* RbAlBr4 (space group Pnma): r²SCAN+rVV10 per-atom electron population of the occupied Rb(4p) states 6.0, Rb 4p-band center vs. VBM (occupied states) -9.13 eV, per-atom electron population of the occupied Al(3p) states 1.6, per-atom electron population of the occupied Br(4p) states 5.5, Br 4p-band center vs. VBM (occupied states) -1.23 eV
* BaPd2Zn (space group Pmmn): DFT (r2SCAN) unscreened free-electron (Drude) plasma energy 4.00 eV, minimum unscreened plasma energy over polarizations 2.13 eV, first (lowest) plasmon energy 6.48 eV, plasmonic figure of merit −ε′/ε″ at 633 nm 0.34, total solar absorptance of an opaque surface 45 %, T_lum (film thickness 10 nm) 41 %
* CsBaRhO3 (space group C2/m): DFT (r2SCAN) electron effective mass along the b axis 3.5 m_e, me* (17° from [100]) 16 m_e, me* (17° from c*) 31 m_e
* Sr2Ca4Bi3F2 (space group I4/mmm): r²SCAN+rVV10 N(EF) including spin-orbit coupling 0.50 per eV per atom
* Eu3Rh4Al12 (space group P6_3/mmc): DFT (r2SCAN) on-site magnetic moment m_Eu 6.75 μB
* Cs2NpBr4F2 (space group C2/m): r²SCAN+U E_f -2.48 eV atom⁻¹
* KAtO3 (space group R3m): DFT (r2SCAN) Vzz at the O nucleus 12.9 ×10²¹ V/m², (Vxx − Vyy)/Vzz at the O site 0.02, absolute value of the nuclear quadrupole coupling constant of oxygen 7.99 MHz, maximum oxygen nuclear quadrupole resonance (NQR) frequency 2.40 MHz
* Sr3CrN4 (space group Pbca): DFT (r2SCAN) ratio of bulk modulus to shear modulus 2.00, speed of longitudinal sound waves 5.17 km s⁻¹, vt 2.83 km s⁻¹, vm 3.15 km s⁻¹, Debye characteristic temperature 365 K, minimum lattice thermal conductivity κ_min 0.91 W/(m K)